Relaxed structures from a DFT study of perovskite CaTiO3 with 1 In for Ti and 1 Nb for Ti in 8 formula units; lowest arrangement found, stress-free

They can include metastable forms, forms that only their symmetry keeps from distorting, and reference structures, such as a clean host or a free molecule. Many lattices were held, and may come from another functional. Learned potentials proposed many of the starting structures, and made any amorphous part.

A crystal, started in the perovskite structure (8 Ca, 1 In, 1 Nb, 24 O and 6 Ti atoms), relaxed in PBEsol with the lattice free:
40
Lattice="7.7052 0.0969 0.0136 0.0968 7.7227 0.0055 0.0136 0.0055 7.6612" pbc="T T T"
O 6.202 1.808 0.026
O 1.762 2.436 0.03
Ca 7.479 3.839 0.048
O 5.629 6.204 0.032
Ca 3.825 3.712 0.071
O 2.527 5.53 0.136
Ca 3.748 7.582 0.067
Ca 7.597 7.603 0.06
O 3.912 1.663 1.61
O 0.094 5.474 1.557
O 1.737 7.739 1.56
O 5.553 3.912 1.658
Ti 5.765 1.998 1.888
Ti 1.937 5.893 1.903
Ti 5.823 5.894 1.92
Ti 1.931 2.044 1.954
O 6.209 7.795 2.207
O 0.066 2.22 2.253
O 2.311 3.824 2.323
O 3.985 6.148 2.281
O 1.545 6.071 3.739
Ca 0.105 0.217 3.759
Ca 4.123 0.175 3.809
O 2.18 1.444 3.84
Ca 0.256 4.061 3.795
Ca 4.138 4.184 3.814
O 6.134 5.516 3.824
O 5.454 2.179 3.853
O 2.436 3.767 5.322
O 0.048 2.294 5.417
O 4.069 6.219 5.383
O 6.305 7.793 5.483
Ti 5.781 2.069 5.741
Ti 5.911 5.956 5.721
Nb 1.958 1.949 5.755
In 2.027 5.804 5.771
O 5.48 3.875 6.046
O 3.925 1.575 6.096
O 7.696 5.441 6.111
O 1.569 0.114 6.237

A crystal, started in the perovskite structure (8 Ca, 1 In, 1 Nb, 24 O and 6 Ti atoms), relaxed in r2SCAN+rVV10 with the lattice free:
40
Lattice="7.7087 0.0874 0.0111 0.0873 7.726 0.0046 0.011 0.0046 7.6748" pbc="T T T"
O 6.193 1.805 0.023
O 1.762 2.429 0.026
Ca 7.493 3.837 0.047
O 5.621 6.185 0.032
Ca 3.829 3.724 0.07
O 2.496 5.53 0.13
Ca 3.752 7.584 0.061
Ca 7.598 7.599 0.055
O 3.91 1.662 1.616
O 0.083 5.481 1.571
O 1.732 7.742 1.561
O 5.553 3.909 1.669
Ti 5.774 1.99 1.896
Ti 1.946 5.89 1.908
Ti 5.827 5.882 1.922
Ti 1.937 2.033 1.954
O 0.06 2.218 2.248
O 6.196 7.791 2.201
O 2.303 3.822 2.318
O 3.973 6.14 2.277
O 1.552 6.072 3.744
Ca 0.099 0.202 3.772
Ca 4.116 0.162 3.815
O 2.175 1.45 3.843
Ca 0.243 4.057 3.798
Ca 4.127 4.17 3.819
O 6.126 5.527 3.831
O 5.459 2.171 3.858
O 2.422 3.77 5.335
O 0.041 2.298 5.43
O 4.057 6.217 5.405
O 6.291 7.79 5.501
Ti 5.9 5.942 5.736
Nb 1.958 1.949 5.765
Ti 5.787 2.058 5.752
In 2.017 5.805 5.777
O 5.474 3.872 6.044
O 3.921 1.573 6.098
O 7.692 5.445 6.115
O 1.563 0.111 6.228

A crystal, started in the perovskite structure (8 Ca, 1 In, 1 Nb, 24 O and 6 Ti atoms), relaxed in LDA with the lattice free:
40
Lattice="7.6239 0.1059 0.0108 0.106 7.6339 0.0057 0.0108 0.0058 7.5882" pbc="T T T"
O 6.141 1.796 0.018
O 1.738 2.429 0.025
O 5.568 6.15 0.029
Ca 3.796 3.655 0.071
Ca 7.407 3.798 0.05
O 2.51 5.463 0.129
Ca 3.715 7.493 0.07
Ca 7.522 7.503 0.059
O 1.613 0.029 1.527
O 0.089 5.408 1.541
O 3.859 1.649 1.583
O 5.486 3.884 1.633
Ti 1.945 1.995 1.928
Ti 5.743 1.984 1.892
Ti 1.959 5.811 1.895
Ti 5.791 5.815 1.906
O 0.051 2.203 2.235
O 6.152 7.717 2.192
O 2.288 3.795 2.301
O 3.934 6.092 2.265
Ca 0.107 0.222 3.729
O 1.514 6.014 3.702
Ca 4.103 0.182 3.771
O 2.161 1.419 3.794
O 5.381 2.173 3.808
Ca 0.278 4.015 3.756
Ca 4.102 4.143 3.773
O 6.074 5.456 3.787
O 2.402 3.735 5.238
O 4.023 6.17 5.324
O 6.132 0.089 5.414
O 7.661 2.383 5.358
Nb 1.951 1.929 5.704
Ti 5.749 2.034 5.692
In 2.009 5.743 5.712
Ti 5.841 5.864 5.684
O 3.88 1.566 6.049
O 5.416 3.856 5.989
O 7.621 5.394 6.067
O 1.528 0.115 6.182
